formula; symmetry; theory; result
MgHg2ZnO4; Cm; r²SCAN; maximum zone-centre phonon frequency ω_max of the modelled cell 558.8 cm^-1
WIrGe; F-43m; PET-MAD-S 1.6 (machine-learned potential); "speed of sound (longitudinal, polycrystalline) 4.273 km s⁻¹; isotropic aggregate V_S 1.679 km s⁻¹; θ_D^el 219.0 K"